NbAl3 (I4/mmm), D022 structure, in shear on (001) along [110], other stresses relaxed by RPBE (remark: the same calculation in r2SCAN missed its lab check; in r2SCAN an instability sets in before the peak) -> theoretical shear strength at the first true-stress peak 15.9 GPa
cubic ZrC (No. 225), pure shear stress on the (110) plane in the [1-10] direction by RPBE (remark: the same calculation in r2SCAN missed its lab check; in r2SCAN an instability sets in before the peak) -> theoretical shear strength at the first true-stress peak 26.6 GPa
cubic AlAs (No. 216), pure shear stress on the (111) plane in the [-1-12] direction by RPBE (remark: the same calculation in r2SCAN missed its lab check; in r2SCAN an instability sets in before the peak) -> theoretical shear strength at the first true-stress peak 10.1 GPa
cubic Ag (No. 225), pure shear stress on the (110) plane in the [001] direction by DFT-r2SCAN (remark: this method missed its lab check; in r2SCAN an instability sets in before the peak) -> theoretical shear strength at the first true-stress peak 6.93 GPa, normalized ideal shear strength τ_max/G 0.167
cubic AlCo (No. 221), sheared along [001] on (110) with all other stress components relaxed to a constant 2 GPa hydrostatic tension, stress and strain in excess of their hydrostatic values by RPBE (remark: not checked against measurements) -> theoretical shear strength at the first true-stress peak 19.3 GPa, engineering shear strain γm corresponding to the stress maximum 28 %
NiSi2 (Fm-3m), fluorite-type structure, in shear on (001) along [100], other stresses relaxed by DFT-PBEsol (remark: the same calculation in r2SCAN missed its lab check) -> theoretical shear strength at the first true-stress peak 9.51 GPa
GaSb (F-43m), under a constant hydrostatic pressure of 4 GPa, in shear on (111) along [11-2], other stresses relaxed, stress and strain counted from the hydrostatic state by DFT-r2SCAN (remark: not checked against measurements) -> theoretical shear strength at the first true-stress peak 3.67 GPa, engineering shear strain γm corresponding to the stress maximum 26.3 %
tetragonal SiO2 (No. 92), α-cristobalite structure, shear system (001)[010], remaining stresses zero by RPBE (remark: the same calculation in r2SCAN missed its lab check; the functionals may not fail in the same way; the crystal gives way abruptly) -> theoretical shear strength at the first true-stress peak 1.95 GPa
cubic NbN (No. 225), sheared along [1-10] on (110) with all other stress components relaxed to a constant 2 GPa hydrostatic tension, stress and strain in excess of their hydrostatic values by DFT-PBEsol (remark: not checked against measurements; in r2SCAN the structure is unstable, or nearly so, even before it's strained; earlier instabilities weren't tested) -> theoretical shear strength at the first true-stress peak 26.3 GPa, engineering shear strain γm corresponding to the stress maximum 17.5 %
Al3Sc (Pm-3m), L12 structure, under a constant hydrostatic pressure of 4 GPa, in shear on (111) along [11-2], other stresses relaxed, stress and strain counted from the hydrostatic state by DFT-PBEsol (remark: not checked against measurements) -> theoretical shear strength at the first true-stress peak 7.68 GPa, engineering shear strain γm corresponding to the stress maximum 19.6 %